* monoclinic Co3Ir2Si5 (C2/m), [100] axis strained uniaxially by -1.6%: PBEsol+DMFT highest long-lived on-site d-electron moment in the paramagnetic (PM) phase 0.202 μ_B, maximum instantaneous local moment of a d shell 1.358 μ_B, effective mass enhancement 1.216
* orthorhombic Ni3Co3Ga2 (Pmmm): PBEsol+DMFT highest long-lived on-site d-electron moment in the paramagnetic (PM) phase 0.915 μ_B, maximum instantaneous local moment of a d shell 1.609 μ_B, effective mass enhancement 2.262
* monoclinic NiFe2Se4 (C2/m), -0.75% biaxial strain parallel to (001): PBEsol+DMFT highest long-lived on-site d-electron moment in the paramagnetic (PM) phase 1.946 μ_B, maximum instantaneous local moment of a d shell 2.470 μ_B, effective mass enhancement 3.661
* Co4PtGe4 (I4/mmm): PBEsol+DMFT highest long-lived on-site d-electron moment in the paramagnetic (PM) phase 0.399 μ_B, maximum instantaneous local moment of a d shell 1.489 μ_B, effective mass enhancement 1.723
* Ni12AlAgCu2 (P-1), -1.5% biaxial strain in the (010) plane: PBEsol+DMFT highest long-lived on-site d-electron moment in the paramagnetic (PM) phase 0.297 μ_B, maximum instantaneous local moment of a d shell 1.018 μ_B, effective mass enhancement 2.094
* tetragonal Ru2AgNiAl4 (P4mm): PBEsol+DMFT highest long-lived on-site d-electron moment in the paramagnetic (PM) phase 0.104 μ_B, maximum instantaneous local moment of a d shell 1.364 μ_B, effective mass enhancement 1.133
* TiMnCo4 (F-43m): PBEsol+DMFT highest long-lived on-site d-electron moment in the paramagnetic (PM) phase 3.660 μ_B, maximum instantaneous local moment of a d shell 3.796 μ_B
* orthorhombic Hf3NiP (Cmcm): PBEsol+DMFT highest long-lived on-site d-electron moment in the paramagnetic (PM) phase 0.009 μ_B, maximum instantaneous local moment of a d shell 1.058 μ_B, effective mass enhancement 1.056
* triclinic CuMnO2 (P-1), [100] axis strained uniaxially by -1%: PBEsol+DMFT highest long-lived on-site d-electron moment in the paramagnetic (PM) phase 3.908 μ_B, maximum instantaneous local moment of a d shell 3.984 μ_B
* orthorhombic La2CoIr3B4C2 (C222): PBEsol+DMFT highest long-lived on-site d-electron moment in the paramagnetic (PM) phase 0.505 μ_B, maximum instantaneous local moment of a d shell 1.500 μ_B, effective mass enhancement 1.321
* Fe3Ni5 (P4/mmm), at 9 GPa: PBEsol+DMFT highest long-lived on-site d-electron moment in the paramagnetic (PM) phase 2.086 μ_B, maximum instantaneous local moment of a d shell 2.507 μ_B
* orthorhombic GaVO4 (Cmcm), [100] axis strained uniaxially by -1.5%: PBEsol+DMFT highest long-lived on-site d-electron moment in the paramagnetic (PM) phase 0.035 μ_B, maximum instantaneous local moment of a d shell 1.473 μ_B